First-principles data

amorphous Si3N4 with 4.3 NH2 and 4.3 NH per nm², reaction Mo(MeCp)(CO)2(NO) → Mo(MeCp)(CO)(NO)* + CO (Mo(MeCp)(CO)2(NO) = dicarbonyl(methylcyclopentadienyl)(nitrosyl)molybdenum) at a full inhibitor layer of acetic acid (bound by AcOH + NH2* → C2H3O2* + NH3; 4.3 per nm²), less one molecule per cell,, 1.16 nm² cell | HSE06-D3(BJ)//r²SCAN+rVV10 (remark: not checked against measurements; its edge-sharing tetrahedra may be unusually reactive; one patch of a glass that a learned potential made; the slab has a lower form) | transition-state energy (relative to the separated reactants): 1.09 eV | activation barrier (from the adsorbed state): 1.99 eV | shift of the transition-state energy by the inhibitor (inhibited less uninhibited surface, each at its best site): 0.82 eV | reaction energy (from the separated reactants to the adsorbed products): 0.45 eV | reaction energy (from the separated reactants to the separated products): 0.61 eV
amorphous SiO2 with 4.1 OH per nm², reaction [C2H5O]* + MoOCl4 → Cl* + [C2H5O]MoOCl3 at a full inhibitor layer of ethanol (bound by EtOH + OH* → C2H5O* + H2O; 3.4 per nm²), less one molecule per cell,, 1.45 nm² cell | ωB97M-V//r²SCAN+rVV10 (remark: not checked against measurements; one patch of a glass that a learned potential made; the slab has a lower form) | transition-state energy (relative to the separated reactants): 0.33 eV | activation barrier (from the adsorbed state): 1.39 eV | reaction energy (from the separated reactants to the adsorbed products): -0.53 eV | reaction energy (from the separated reactants to the separated products): 0.08 eV